According to r2SCAN+rVV10, the band of the Si-O stretch of O bonded to Hf and Si (one mode per cell) at the reacting site before the step O-H* + O-HfCl3* → (O)2HfCl2* + HCl (earlier: HfCl4 binds at O-H and loses Cl as HCl) on a-SiO2 with 4.1 surface OH sites per nm² (lateral cell size 1.5 nm²) (remark: not checked against measurements; one small patch, and a learned potential made the glass) has an integrated IR absorption intensity per cell, polarised along the surface normal of 330 km/mol.